## YScAlIn3Te6 (C2), C2 order with 53% unlike pairs
PET-OMat-S (machine-learned potential) results
E_rel (reference: C2 ordering, 40% unlike pairs): 46.78 meV atom⁻¹